Calculated properties

r2SCAN meta-GGA predicts that defect complex V_Al + 2 H near the heterointerface of an amorphous Al₂O₃ film on amorphous InGaZnO₄ (within non-crystalline Al₂O₃, 1.8 Å from interface no. 1) (remark: one site in one model; not checked against measurements) has a binding energy against dissociation into 2 free H atoms (positive = bound), with charge -1 conserved of 10.49 eV and a −ΔE for the capture of 2 free H atoms, E_F at the VBM of a-InGaZnO₄ of 10.39 eV.

HSE06 hybrid DFT gives a regular Si-Si bond with added 2 H near the interface of SiO2 on relaxed Si0.25Ge0.75(001) (0.7 Å from interface 2 on the Si₀.₂₅Ge₀.₇₅ side) (remark: one site in one model; not checked against measurements) a binding energy against dissociation into 2 free H atoms (positive = bound), with charge 0 conserved of 4.57 eV, an energy to remove 2 H atoms to the free-atom limit, Fermi level at the top of the Si₀.₂₅Ge₀.₇₅ valence band of 4.57 eV, a binding energy vs. 2 free H atoms (bound if > 0), Fermi energy at the centre of the Si₀.₂₅Ge₀.₇₅ gap of 4.57 eV and an E_b relative to 2 isolated H atoms (E_b > 0 if bound), E_F at the conduction band minimum of Si₀.₂₅Ge₀.₇₅ of 4.57 eV.

HSE06 hybrid DFT gives defect complex V_O + 2 H near the heterointerface of an amorphous La₂O₃ film on amorphous SiO₂ (within non-crystalline La₂O₃, 1.8 Å from interface no. 1) (remark: one site in one model; a nearby site is lower; a lower state of another sort isn't counted; includes a wider rearrangement of the stack; not checked against measurements) a binding energy against dissociation into 2 free H atoms (positive = bound), with charge +1 conserved of 5.38 eV.

HSE06 hybrid DFT predicts that defect complex V_O + 2 H near the heterointerface of an amorphous Al₂O₃ film on amorphous SiO₂ (within non-crystalline SiO₂, 0.5 Å from interface no. 1) (remark: one site in one model; not checked against measurements) has a binding energy against dissociation into 2 free H atoms (positive = bound), with charge 0 conserved of 4.95 eV and a binding energy against dissociation into 2 free H atoms (positive = bound), at E_F = E_C of amorphous Al₂O₃ of 5.68 eV.

HSE06 hybrid DFT gives a V_N–2H complex near the Si₃N₄/Si(001) interface (within non-crystalline Si₃N₄, 2.1 Å from interface no. 1) (remark: one site in one model; includes a wider rearrangement of the stack; the defect moves or rebonds away from this site; not checked against measurements) a binding energy against dissociation into 2 free H atoms (positive = bound), with charge -1 conserved of 7.50 eV.

HISS predicts that defect complex V_O + 2 H near the heterointerface of an amorphous HfO₂ film on amorphous InGa₃Zn₂O₈ (within non-crystalline InGa₃Zn₂O₈, 0.7 Å from interface no. 1) (remark: one site in one model; the passivant doesn't stay bonded at the defect; not checked against measurements) has a binding energy against dissociation into 2 free H atoms (positive = bound), at E_F = E_C of amorphous InGa₃Zn₂O₈ of 5.03 eV.

r2SCAN+rVV10 gives an S vacancy with added 2 H near the interface of amorphous HfO2 on monolayer WS2 (1.5 Å into the monolayer WS2 from interface 1) (remark: one site in one model; the passivant doesn't stay bonded at the defect; its depth differs with its charge; not checked against measurements) a binding energy (positive if bound) relative to 2 free H atoms (Fermi level at the VBM of monolayer WS2) of 7.86 eV and a binding energy (positive if bound) relative to 2 free H atoms (Fermi level at mid-gap of monolayer WS2) of 6.15 eV.

HISS gives an O vacancy with added 2 H near the interface of amorphous SiO2 on β-Ga2O3(-201) (1.0 Å into the β-Ga2O3 from interface 1) (remark: one site in one model; not checked against measurements) a binding energy against dissociation into 2 free H atoms (positive = bound), with charge 0 conserved of 6.26 eV and a binding energy (positive if bound) relative to 2 free H atoms (Fermi level at the CBM of β-Ga2O3) of 6.26 eV.

r2SCAN meta-GGA gives an O vacancy with added 2 H near the interface of amorphous HfO2 on amorphous SiO2 (5.5 Å into the amorphous HfO2 from interface 1) (remark: one site in one model; a lower structure may be missing; the passivant doesn't stay bonded at the defect; not checked against measurements) a −ΔE for the capture of 2 free H atoms, E_F at the VBM of a-HfO₂ of 9.98 eV.

HISS gives a V_O–2H complex near the HfSiO₄/Si(001) interface (a-HfSiO₄, 0.4 Å from interface 1 = upper Si(001) surface in contact with HfSiO₄) (remark: one site in one model; its depth differs with its charge; not checked against measurements) a binding energy w.r.t. 2 gas-phase H atoms (positive when bound), mid-gap Fermi level of Si of 4.53 eV.